hexagonal PtPb, -1% biaxial strain parallel to (10-10)
functional: PET-MAD-S 1.6 (machine-learned potential)
E$_{strain}$: 2.249 meV atom⁻¹
⟨σ$_{∥}$⟩ (tension positive): -1.570 GPa

Sc$_{2}$O$_{2}$Te (I4/mmm)
functional: MACE-MPA-0 (machine-learned potential)
isotropic shear modulus μ (Hill approximation): 38.25 GPa
polycrystalline Young's modulus (Hill): 99.50 GPa
C11: 193.7 GPa
C12: 79.90 GPa
C13: 37.38 GPa
C33: 104.3 GPa

Hf$_{3}$GeO$_{8}$ (P-43m)
functional: DFT-PBE
remark: without LO-TO splitting
maximum zone-center phonon frequency (no LO-TO splitting): 715 cm⁻¹

TiNiGe$_{2}$ (Pmn2$_{1}$), -2.25% biaxial strain parallel to (001)
functional: SevenNet-l3i5 (machine-learned potential)
remark: doubtful: it relaxed to a cell whose proportions differ from the given one's by over 8%
E$_{strain}$: 8.877 meV atom⁻¹
⟨σ$_{∥}$⟩ (tension positive): -4.083 GPa

CoPd (R-3m)
functional: MEAM (force field)
volume per atom: 13.2 Å3/atom

VSiC$_{2}$ (P6$_{3}$mc)
functional: LAK
remark: doubtful: it includes the strain energy of another functional's geometry
E$_{form}$: 0.02 eV atom⁻¹

Ge$_{2}$SiN$_{4}$ (Cc)
functional: PBE+D3(BJ)
effective mass of electrons: 0.30 m_0

Li2RhGaO4 (P-3m1)
functional: AM05
volume per atom: 11.4 Å3/atom

Ca$_{4}$CCl$_{4}$ (I4/mmm)
functional: DFT (r2SCAN)
a: 5.269 Å
lattice constant c: 14.18 Å
D$_{calc}$: 2.650 g/cm^3
average nearest-neighbor distance: 2.726 Å

Zn$_{2}$Ga$_{2}$Te$_{5}$ (P-3m1)
functional: PBE+D3
calculated E$_{g}$: 0.00 eV

In$_{5}$GaN$_{6}$ (Pmm2), +4.5% biaxial strain parallel to (001)
functional: DFT-PBEsol
calculated E$_{g}$: 0.00 eV

TaNbP2 (Imm2), +4.5% uniaxial strain along [010]
functional: DFT (LDA)
calculated E$_{g}$: 0.00 eV

MgGa$_{2}$S$_{2}$Se$_{2}$ (C2), +2.25% biaxial strain parallel to (001)
functional: DFT-PBE
volume per atom: 25.4 Å3/atom

HfTiGe2O8 (Pm), +0.8% uniaxial strain along [010]
functional: DFT-PBE
remark: doubtful
effective mass of electrons: 5.06 m_0

cubic perovskite KNbO$_{3}$, -0.8% uniaxial strain parallel to [111]
functional: DFT-PBE
effective mass of electrons: 0.39 m_0

Ti$_{12}$Cd$_{2}$TlSn (P-6m2)
functional: DFT (r2SCAN)
volume per atom: 17.9 Å3/atom